Simulation summary

We ran ωB97M-V/SMD//B3LYP-D4 on Ge–O bond cleavage in GeCl3-OGeH3 (a cluster model of GeO2) by HF in aqueous solution (3 additional explicit water molecules, 1 M etchant, associative mechanism) (remark: this method missed its lab check) and found that its relative Gibbs energy of the post-reaction complex (25 °C, separated reactants as zero) is 15.6 kJ/mol.
When Si–O bond cleavage in Si(OH)2F-OSi(OH)3 (a cluster model of SiO2) by HF in aqueous solution (3 additional explicit water molecules, 1 M etchant, associative mechanism) is calculated with ωB97M-V/C-PCM//B3LYP-D4 (remark: this method missed its lab check), the relative Gibbs energy of the post-reaction complex (25 °C, separated reactants as zero) is 16.8 kJ/mol.
When the aqueous cleavage of the Ti-N bond of Ti(OH)3-NHTi(OH)3 (a cluster model of the oxidised surface of a nitride of Ti) by Cl⁻ (3 further explicit waters, etchant at 1 mol/L, a path on which the metal first binds the new group) is calculated with r²SCAN-D4/SMD//B3LYP-D4 (remark: this method missed its lab check; includes the metal's uptake of water; the metal may hold too few waters; forms with a further bridge, which can be much lower, were left out), the relative Gibbs energy of the post-reaction complex (25 °C, separated reactants as zero) is -76.7 kJ/mol.
When the aqueous-phase attack of the H2PO4⁻ ion that cleaves the Si–N bond of Si(NH2)3-NHSiH3 (a cluster representing silicon nitride) (3 additional explicit water molecules, 1 M etchant, associative mechanism) is calculated with ωB97M-V/C-PCM//B3LYP-D4 (remark: this method missed its lab check), the relative Gibbs energy of the post-reaction complex (25 °C, separated reactants as zero) is -17.9 kJ/mol.